Calculated properties

Li3ScCl6 (C2) was studied in r2SCAN+rVV10, where its calculated density equals 2.29 g/cm^3, its E_compound − E_competing phases equals 1 meV/atom and its cohesive energy equals 3.97 eV atom⁻¹.
La2SbS5Br (Pnma) was studied in r2SCAN, where its formation energy per atom equals -1.6 eV atom⁻¹.
K3CoO2 (P4_2/mnm) was studied in PBE, where its calculated band-gap energy equals 1.0 eV.
double perovskite Ca2MnWO6 was studied in r2SCAN+U, where its volume equals 12 Å³/atom.
TmMg3 (P6_3/mmc) was studied in PBE, where its volume equals 25 Å³/atom.
Within PBE, Pb5O4Te (P2_1/m) is found to have a volume of 25 Å³/atom.
Within HSE06, CdSeO3 (P2_13) is found to have a calculated smallest direct gap of 4.63 eV.
Within r2SCAN+U, ZnFeRuO4 (Imma) is found to have a calculated band-gap energy of 0.0 eV.
VFe2B2 (Pmm2) was studied in r2SCAN (remark: the magnetic order is undecided), where its largest atom-resolved magnetic moment equals 2.78 Bohr magnetons, its μ0M equals 0.00 T, its magnitude of the spin polarisation P at the Fermi energy equals 0.0 % and its energy change from FM to the most stable non-FM ordering equals -2 meV per magnetic atom.
KNbCl6 (Cc) was studied in HSE06, where its calculated smallest direct gap equals 3.35 eV.
Within r2SCAN, RbBF4 (I-4) is found to have an E_compound − E_competing phases of 28 meV/atom.
N2S5O6 (P1) was studied in r2SCAN+D4, where its net spin moment equals 0.0 μ_B/atom.
Within PBE, NdNiGa (Pnma) is found to have a bulk modulus K of 81 GPa.
Within r2SCAN, EuBi2 (I41/amd) is found to have a G of 21 GPa and an E of 53 GPa.
Be2NF (Pmmn) was studied in r2SCAN+rVV10, where its formation energy per atom equals -2.0 eV atom⁻¹.
Cs4AuSbCl10 (I4/mmm) was studied in r2SCAN+rVV10, where its net spin moment equals 0.0 μ_B/atom.